Simulation summary

formula & space group & system & functional & remark & result \\
\hline
Fe6SiGe & Pm-3 & 1 + 1 superlattice & LDA & - & E_MCA (positive: easy axis, negative: easy plane) 0.000 meV/atom; MAE density (easy axis if positive) 0.000 MJ/m³; orbital part of the moment on the most strongly magnetic element 0.045 Bohr magnetons; Hill-averaged Poisson ratio 0.301; longitudinal sound speed in the polycrystalline material 6.447 km/s; transverse acoustic velocity vT in polycrystalline form 3.441 km/s \\
WFePt2 & P4/mmm, tetragonal & - & LDA & doubtful & E_MCA (positive: easy axis, negative: easy plane) 0.244 meV/atom; MAE density (easy axis if positive) 2.802 MJ/m³ \\
1T-CrTe2 & - & - & rVV10 & doubtful & E_MCA (positive: easy axis, negative: easy plane) -0.357 meV/atom \\
NbFe2Pt & P4/mmm, tetragonal & - & PBEsol & doubtful & E_MCA (positive: easy axis, negative: easy plane) 0.354 meV/atom; MAE density (easy axis if positive) 4.279 MJ/m³ \\
Ta4MoWFe2 & P4/mmm & 1 + 1 superlattice & LDA & doubtful & E_MCA (positive: easy axis, negative: easy plane) 0.064 meV/atom; MAE density (easy axis if positive) 0.689 MJ/m³ \\
MgFePt2 & Pmmm, orthorhombic & - & PBEsol & doubtful & E_MCA (positive: easy axis, negative: easy plane) 0.226 meV/atom; MAE density (easy axis if positive) 2.512 MJ/m³ \\
MoWFe2Pt4 & P4/mmm, tetragonal & superlattice with 1/1 periodicity & LDA & doubtful & E_MCA (positive: easy axis, negative: easy plane) 0.163 meV/atom; MAE density (easy axis if positive) 1.885 MJ/m³ \\
Pt2Ni & I4/mmm, tetragonal & - & PBEsol & doubtful & E_MCA (positive: easy axis, negative: easy plane) -0.059 meV/atom; MAE density (easy axis if positive) -0.698 MJ/m³ \\